Computed values

* Sc3Al3C2O5 in #194: DFT-HSE06 computed Eg 1.20 eV
* Ti2V2N3 in #12: DFT-r2SCAN computed Eg 0.00 eV